DFT results

When ORb [P6_3/mmc] is calculated with MACE-MPA-0 (machine-learned potential), the energy of formation is -1.06 eV per atom. In the lab, Rb2O2 (Immm) shows a formation enthalpy of -118.1 kcal/mol.
We ran GGA-PBEsol on ordered W0.375Mo0.625N [P-3m1] (ε_[1-100] = -2%, uniaxial) and found that its volume is 9.8 Å³ per atom.
We ran GGA-PBE on InO3Sc [C2/m] and found that its density is 5.283 g/cm³, its mean distance to the nearest neighbour is 2.070 Å, its lattice constant a is 12.10 Å, its lattice constant b is 3.253 Å, its lattice constant c is 6.902 Å and its β of the conventional cell is 106.0 °.
When AsIrPPb [P3m1] is calculated with PET-OMAD-S (machine-learned potential) (remark: doubtful: it relaxed to a cell whose proportions differ from the given one's by over 8%), the lowest optical phonon at the zone centre (negative if imaginary) is 35.84 cm⁻¹.
We ran HSE06@PBE on GeN4SiSn2 [P2_1] (in the Zn2GeSiN4 lattice) and found that its calculated band gap is 0.50 eV.
When a nanosheet of S4SnTi (biaxially strained in plane by +1.5%) is calculated with revPBE, the electron affinity is 6.24 eV.
When Co9NbTi2 [Cmmm] (ε_[100] = +3.6%, uniaxial) is calculated with GGA-PBEsol, the volume is 11.3 Å³ per atom.
We ran PBE+U on CsEuI3 [P6_3/mmc] and found that its lattice constant a is 8.719 Å and its lattice constant c is 8.060 Å.
We ran r2SCAN+rVV10 on W2Sn2S3Se5 [Pm] (remark: doubtful: it includes the strain energy of another functional's geometry) and found that its energy of formation is -0.29 eV per atom.
We ran GGA-PBEsol on GePdRuSi [P2_1] and found that its energy of formation is -0.50 eV per atom.
We ran PBEsol+SOC on a sheet of TiBr2 (+2.4% uniaxial strain along a shortest lattice vector, other dimensions held) and found that its ionization potential is 4.36 eV.
When AlCuNiPt [F-43m] is calculated with GGA-PBE, the calculated band gap is 0.00 eV.
We ran GGA-PBEsol on Co6Ge3Si3Ti [P3m1] and found that its volume is 11.9 Å³ per atom.
We ran SevenNet-0 (machine-learned potential) on tetragonal thallium pertechnetate and found that its elastic constant C44 is 5.95 GPa, its Poisson's ratio (Hill average) is 0.405, its longitudinal speed of sound in a polycrystal is 2.243 km/s, its transverse speed of sound in a polycrystal is 0.897 km/s and its elastic Debye temperature is 112.6 K.
We ran r²SCAN on MgO4Sc2 [I4/mmm] and found that its mean electron mass is 0.83 electron masses.
We ran r²SCAN on ordered Hf0.25Ti0.75Si2 [Amm2] ([100]–[010] shear strain: +4.5%) and found that its density of states within about 0.4 eV of the Fermi level is 0.262 states/eV per atom, its energy relative to the unstrained cell is 12.93 meV/atom and its shear stress is 6.207 GPa.